| formula | space group | case | method | result |
|---|---|---|---|---|
| cubic Cs₄MoS₄ | P4̄3m | on the lattice of Rb4MoS4 | HSEsol | theoretical electronic band gap 1.31 eV |
| tetragonal SrTa₇O₉ | P4/mmm | - | OFR2 | N(E) within ~0.4 eV of EF 0.211 states/eV per atom |